Simulation summary

| Formula | Space group | Method | Theoretical E_gap [eV] |
|---|---|---|---|
| In2BAs3O12 | P63/m, No. 176 | r2SCANh | 4.70 |
| Li2Ti4O9 | P-3c1 | GW (G0W0 from r2SCAN) | 4.95 |